Calculated properties

Pb₄Cd₃S₅Te₂ (#1), neutral vacancy on the lead sublattice (V_{Pb}) (site 2 of 4), 28-atom cell, from the pure elements | r2SCAN (remark: doubtful: it includes the strain energy of another functional's geometry) | defect formation energy 1.77 eV
Cr₁₂IrRh₃ (#202) | revTPSS (remark: doubtful: it includes the strain energy of another functional's geometry) | energy of mixing from Cr3Ir and Cr3Rh in the Pm-3n structure -0.687 meV/atom
YO₂ (010) (#12), 3.7 Å film | HSE06 | mean distance to the nearest neighbour 1.885 Å | distance between the film's outermost nuclei 1.989 Å | shortest distance between two atoms 1.454 Å
Y₆LiCu₁₁Sn₃Ge₉ (#3) | PBEsol | density of states within about 0.4 eV of the Fermi level 0.321 states/eV per atom
MnGaSi (I4/mmm), (101) surface, 8.7 Å film | r2SCAN+rVV10 (remark: doubtful) | surface energy 1.61 J/m2
V₃Mo₅N₈ (#164), boron replacing nitrogen (B_{N}) (next to 3 Mo and 3 V), 1 in 16 | PBEsol | substitution energy 1.62 eV
Rb2LiHgF6 (Fm-3m) | PBEsol | density of states within about 0.4 eV of the Fermi level 0.457 states/eV per atom | shear modulus (Hill average) 14.84 GPa | Young's modulus (Hill average) 39.95 GPa | elastic constant C11 54.63 GPa | elastic constant C12 37.48 GPa | elastic constant C44 21.43 GPa
VRh₅, (010)-oriented film, about 11 Å thick | HSE06 | density of states within about 0.2 eV of the Fermi level 0.636 states/eV per atom
Hf₃Zn₂In, (101)-oriented film, about 12 Å thick ({301} on the underlying tetragonal axes), with Cu for the outermost Zn | r2SCAN | density of states within about 0.2 eV of the Fermi level 0.917 states/eV per atom
PdFeOTe (#129) | PBEsol | lattice constant a 3.871 Å | lattice constant c 8.283 Å | density 8.183 g/cm³ | mean distance to the nearest neighbour 2.332 Å | shortest distance between two atoms 1.937 Å
Sc₃SnO (#127) | optB88-vdW | density of states within about 0.2 eV of the Fermi level 0.807 states/eV per atom
Sr₅SnSe₆ (#12) | PBEsol | energy of formation -1.78 eV/atom